first transition state in the aqueous oxidation of the Si-Si bond of SiH(OH)-Si on an edge of a ten-atom cage cut from silicon and capped with H, as on a (100) face (a cluster model of silicon) by peracetic acid with HF, 3 further explicit waters, etchant at 1 mol/L, its parts already together, multistep oxidation; at this point: Si-O forms and H transfer by ωB97M-V/SMD//B3LYP-D4 → Wiberg bond order (WBO) of the silicon–silicon bond to the leaving group 0.91, IAO-derived charge of the silicon center 0.77 e, IAO charge q(Si) of the leaving atom -0.01 e, WBI(Si–O, forming) 0.27
intermediate of HO₂⁻-mediated oxidation of the Si–Si bond of SiF₃–SiH(SiH₃)₂, a cluster model of silicon, in water, 3 further explicit waters, etchant at 1 mol/L, multistep oxidation; at this point: adduct by ωB97M-V/SMD//B3LYP-D4 → Wiberg bond order (WBO) of the silicon–silicon bond to the leaving group 0.83, IAO-derived charge of the silicon center 1.67 e, IAO charge q(Si) of the leaving atom -0.10 e, bond order (Wiberg) of the new Si–O linkage 0.56
the second transition state in the aqueous cleavage of the Si-Si bond of Si(OH)2-Si on an edge of a ten-atom cage cut from silicon and capped with H, as on a (100) face (a cluster model of silicon) by water (helped by H3PO4), 3 further explicit waters, etchant at 1 mol/L, associative path; at this point: Si-Si breaks and H transfer by ωB97M-V/SMD//B3LYP-D4 → Wiberg bond order (WBO) of the silicon–silicon bond to the leaving group 0.27, IAO-derived charge of the silicon center 1.45 e, IAO charge q(Si) of the leaving atom -0.40 e
the third transition state in the aqueous cleavage of the Si-Si bond of SiH(SiH3)2-SiH3 (a cluster model of silicon) by HF2⁻, 1 further explicit water, etchant at 1 mol/L, associative path; at this point: H transfer by ωB97M-V/SMD//B3LYP-D4 → Wiberg bond order (WBO) of the silicon–silicon bond to the leaving group 0.05, IAO-derived charge of the silicon center 0.68 e, IAO charge q(Si) of the leaving atom 0.07 e
first transition state in the aqueous oxidation of the Si-Si bond of SiH(OH)-SiH2 in the ring SiH(OH)(SiH2)5 (a cluster model of amorphous silicon) by H2O2, 3 further explicit waters, etchant at 1 mol/L, multistep oxidation; at this point: Si-O forms and 3 H transfers by ωB97M-V/SMD//B3LYP-D4 → Wiberg bond order (WBO) of the silicon–silicon bond to the leaving group 0.89, IAO-derived charge of the silicon center 0.81 e, IAO charge q(Si) of the leaving atom 0.14 e, WBI(Si–O, forming) 0.38
the first transition state in the aqueous oxidation of the Si-Si bond of Si(NH2)3-SiH3 (a cluster model of silicon-rich nitride) by peracetic acid, 3 further explicit waters, etchant at 1 mol/L, multistep oxidation; at this point: Si-O forms by ωB97M-V/SMD//B3LYP-D4 → Wiberg bond order (WBO) of the silicon–silicon bond to the leaving group 0.93, IAO-derived charge of the silicon center 1.34 e, IAO charge q(Si) of the leaving atom 0.34 e, WBI(Si–O, forming) 0.19
transition state in the aqueous cleavage of the Si-Si bond of SiH(SiH3)2-SiH3 (a cluster model of silicon) by water, no further explicit waters, etchant at 1 mol/L, direct path with no adduct; at this point: Si-O forms, Si-Si breaks and H transfer by ωB97M-V/SMD//B3LYP-D4 → Wiberg bond order (WBO) of the silicon–silicon bond to the leaving group 0.30, IAO-derived charge of the silicon center 0.48 e, IAO charge q(Si) of the leaving atom -0.14 e, WBI(Si–O, forming) 0.48
second transition state in the aqueous oxidation of the Si-Si bond of SiF3-SiH3 (a cluster model of silicon) by H2O2 with F⁻, 3 further explicit waters, etchant at 1 mol/L, its parts already together, multistep oxidation; at this point: Si-O forms and 2 H transfers by ωB97M-V/SMD//B3LYP-D4 → Wiberg bond order (WBO) of the silicon–silicon bond to the leaving group 0.79, IAO-derived charge of the silicon center 1.66 e, IAO charge q(Si) of the leaving atom 0.20 e, WBI(Si–O, forming) 0.47